Simulation summary

- interstitial H near the interface of Al2O3 on cation-terminated In0.5Ga0.5As(001), 7.3 Å into the In0.5Ga0.5As from interface 1, the upper cation-terminated (001) face of In0.5Ga0.5As against Al2O3, bonded to 1 As at charge +1, bonded to 1 Ga at charge -1: hybrid DFT (HSE06) (remark: one site in one model; one charge is only metastable; this method missed its lab check) Fermi level position above the In0.5Ga0.5As VBM where the stable charge state changes between +1 and 0 1.07 eV, thermodynamic transition level (+1/0), energy below the conduction band edge of In0.5Ga0.5As -0.55 eV, +1/0 trap level above the valence band edge of amorphous Al2O3 3.48 eV, separation between the amorphous Al2O3 conduction-band edge and the +1/0 trap level, EC − Et 1.96 eV, Fermi level position above the In0.5Ga0.5As VBM where the stable charge state changes between +1 and -1 0.76 eV, thermodynamic transition level (+1/-1), energy below the conduction band edge of In0.5Ga0.5As -0.24 eV
- the reaction Ni(CH2CHCH2)(Cp)* → Ni(cyclo[CCHCHCHCH])(CH2CHCH2)* + H* on Ni/Si-terminated NiSi(111) precovered with 4.3 I per nm², 1.16 nm² cell: harmonic transition-state theory on optB88-vdW//rev-vdW-DF2 (remark: the same calculation in rev-vdW-DF2 missed its lab check on clean surfaces' barriers; the layer rearranges into a higher form than its reference, and a lower one may exist; the barrier may be too high, as the path starts above the reactants' lowest state; may be too fast, as any rise to the separated fragments isn't counted) log10 of the forward rate constant in s⁻¹ at 200 °C 4.9, log10 of the forward rate constant in s⁻¹ at 300 °C 6.4, log10 of the forward rate constant in s⁻¹ at 400 °C 7.5
- reaction IrO(EtCp)* → IrO* + (EtCp)* on Ir(100): harmonic transition-state theory on r2SCAN+rVV10//rev-vdW-DF2 (remark: the same calculation in rev-vdW-DF2 missed its lab check on barriers; an adsorbate's ring lies on the surface, and has nearly left its metal) log10 of the forward rate constant in s⁻¹ at 200 °C 9.0, log10 of the forward rate constant in s⁻¹ at 300 °C 9.9, log10 of the forward rate constant in s⁻¹ at 400 °C 10.5
- clean Ge(001)-(2×1), reaction P(SiH3)3(g) → P(SiH3)2* + SiH3* (dissociative adsorption; the two halves go to facing atoms of two dimer rows) at whichever two nearby dimer atoms give the lowest path (bare Ge and bare Ge), 2.56 nm² slab cell: r2SCAN+rVV10 (remark: this method missed its lab check on barriers) forward reaction barrier from the adsorbed state 0.22 eV, saddle-point energy relative to the separated reactants -1.23 eV, activation energy of the reverse reaction 0.33 eV
- cubic lanthanum(III) oxide [Ia-3], palladium interstitial, Δμi = 0 for all elements, relative to the elemental phases: hybrid DFT (HSE06) (remark: a lower state may be missing; a hybrid suits this metal reservoir poorly; not checked against measurements) formation energy at the VBM for charge state -3 15.26 eV
- a-InGaZnO (In:Ga:Zn = 2:3:1), O atom (bonded to 1 In and 3 Ga; 3.05 Å from the defect) at interstitial H (charge +1; as a hydroxyl; nearest metals Ga at 2.5 Å, In at 2.6 Å, Ga at 2.7 Å, In at 2.9 Å and Ga at 2.9 Å): DFT (r2SCAN) (remark: such values missed their lab check; a learned potential made the glass) ¹⁷O quadrupole coupling C_Q (eQV_zz/h) 4.66 MHz, ηQ 0.04
- α-quartz SiO2 [P3221], Tc on Si's site, net spin 1 μB at charge +2 and 2 μB at charge +1: DD-r2SCAN (+1/+2) defect level above the top of the valence band 1.69 eV, (+1/+2) defect level below the bottom of the conduction band 8.89 eV
- Si2Cl6 adsorbed on Si-terminated CoSi2(111) precovered with 3.4 cyclopentadienyl (Cp) per nm², simulation cell of 1.49 nm² in the surface plane: optB88-vdW//rev-vdW-DF2 (remark: the same calculation in rev-vdW-DF2 missed its lab check on clean surfaces; the search may have missed a lower arrangement of the layer; the clean surface's cell may differ in width) adsorption energy difference from the bare surface (positive if weaker) -0.13 eV
- BF3 adsorbed on bare GaAs(110), coverage 0.74 per nm², intact: ωB97M-V//r2SCAN+rVV10 (remark: the same calculation in r2SCAN+rVV10 missed its lab check) binding energy to the surface (negative if bound) -0.49 eV
- CH3OH* → CH2OH* + H* on Ru(10-15) with 2.2 trimethylenemethane units per nm² preadsorbed, 1.35 nm² cell, tmm: trimethylenemethane: harmonic transition-state theory on RPBE//rev-vdW-DF2 (remark: the layer has a lower arrangement that the search missed; the barrier may be far too high, as the path may not begin at the reactant's lowest pose; counts from the reactant's rearranged layer; the top may be too high, as its layer is in a higher form than the reactant's; the search may have missed a lower arrangement of the layer; any barrier to entering the layer is left out) log10 of the probability of reaction per impinging gas molecule at 300 °C, provided the layer does not block it -7.8
- rupture of the Si–N bond of Si(NH2)(OH)2-NH2 (a molecular model of silicon nitride) by the HF2⁻ anion together with the NH4⁺ cation in water, microsolvated by 3 additional H2O, c(preassociated etchant) = 1 mol/L, associative path: ωB97M-V/SMD//B3LYP-D4 (remark: this method missed its lab check) ΔG(separated reactants → reactant complex) at 25 °C 3.4 kJ/mol, Gibbs free energy of the first transition state (Si-F bond formation) relative to the separated reactants at 25 °C 24.6 kJ/mol, Gibbs energy of the addition intermediate at 25 °C measured from the isolated reactants -35.6 kJ/mol, Gibbs free energy of TS2 (Si–N bond cleavage) relative to the separated reactants at 25 °C -19.8 kJ/mol, Gibbs free energy change from the separated reactants to the product complex at 25 °C -39.1 kJ/mol
- amorphous gallium zinc oxide with an atomic Ga:Zn ratio of 1:5, O atom (bonded to 1 Ga and 3 Zn at 1.94 to 2.14 Å), undefected host, quenched structure no. 6: r2SCAN with semicore states (remark: such values missed their lab check; a learned potential made the glass) ¹⁷O quadrupole coupling C_Q (eQV_zz/h) 2.18 MHz